RhLuH6 (R-3m, #166) / SG4 / static dielectric constant κ: 40
CsHSe (P2_1/m, #11) / GGA-PBEsol / static dielectric constant κ: 7